amorphous Ga-Zn oxide (Ga:Zn = 2:1), O atom (bonded to 2 Ga and 1 Zn; 3.08 Å from the defect) at interstitial H (charge -1; as a hydroxyl; nearest metals Zn at 2.3 Å, Ga at 2.4 Å, Zn at 2.9 Å, Ga at 2.9 Å and Ga at 3.1 Å) / r²SCAN (remark: such values missed their lab check; a learned potential made the glass; metals trap two of the electrons; includes a lasting rearrangement of the glass) / ¹⁷O QCC (C_Q) 5.39 MHz / electric field gradient asymmetry parameter 0.27
4H-silicon carbide, complex formed by substitutional vanadium on the Si site and substitutional Ge on the Si site, 4H polytype, charge +1, on the Si site with 4 C at 1.89 to 1.90 Å and the Si site with 4 C at 1.88 to 1.89 Å, atom: C with 2 Si at 1.89 Å, 1 V at 1.92 Å and 1 Ge at 1.99 Å, 1.9 Å from the defect / r²SCAN / net Bader charge on C in the ground state -2.07 e / Bader charge difference Δq of C (defective minus pristine crystal) 0.70 e
the third transition state in the aqueous cleavage of the Si-Ge bond of Si(OH)2-Ge on an edge of a ten-atom cage cut from silicon and capped with H, as on a (100) face, with Si elsewhere (a cluster model of SiGe) by F⁻, 3 further explicit waters, etchant at 1 mol/L, associative path; at this point: H transfer / B3LYP-D4/C-PCM / internuclear distance of the scissile Si–Ge bond to the leaving group 4.144 Å / imaginary-mode frequency ν_i (magnitude) 1441 cm^-1
pristine iridium (111) substrate, Cl atom (in Cl3Ti; bonded to Ti, and to Ir of the surface; one of 2 alike) of the adsorbed product of the step TiCl4 → TiCl3* + Cl*, coverage = 0.98/nm2 / PBEsol ΔSCF on r²SCAN+rVV10 geometries (remark: not checked against measurements; the product may have lower forms) / BE(Cl 2p3/2) + Φ(adsorbate-free surface) − BE(Cl 2p3/2, Cl bonded to Ti in TiCl4 gas) -1.73 eV